DFT results

1. Al2LaPd5 in I4/mmm, neutral point defect V_La, 32-atom cell: PBEsol electronic density of states near the Fermi level (within about 0.4 eV) 0.344 states/eV per atom
2. Ag2Ba5Sn in Fmmm, neutral point defect Ag_i, 32-atom cell: OFR2 electronic density of states near the Fermi level (within about 0.4 eV) 0.912 states/eV per atom
3. ordered Hf0.6Zr0.4N in Cm, neutral point defect V_Hf (site 2 of 3), 30-atom cell: PBEsol electronic density of states near the Fermi level (within about 0.4 eV) 0.319 states/eV per atom
4. C6Hf2Si3W in P3m1, neutral point defect V_C (site 3 of 6), 36-atom cell: TASK electronic density of states near the Fermi level (within about 0.4 eV) 0.225 states/eV per atom
5. CuInSc in P31m, neutral point defect V_Cu (next to 6 In and 3 Sc), 27-atom cell: HSE03 electronic density of states near the Fermi level (within about 0.4 eV) 0.428 states/eV per atom
6. Al2CoRh in Fm-3m, point defect Ga_Co, 1 in 8: AM05 electronic density of states near the Fermi level (within about 0.4 eV) 0.474 states/eV per atom
7. Co7Ge4 in P-6m2, point defect Pt_Co (site 1 of 4), 1 in 21: PBEsol electronic density of states near the Fermi level (within about 0.4 eV) 1.165 states/eV per atom, spin polarisation in the vicinity of the Fermi level -29.01 %, net spin magnetisation per cell 9.065 μB, maximum local spin moment 1.014 μB
8. Zr4MnRh3 in P4/mmm, Hf substituting for Zr (8-fold site), 1 in 16: PBEsol electronic density of states near the Fermi level (within about 0.4 eV) 0.771 states/eV per atom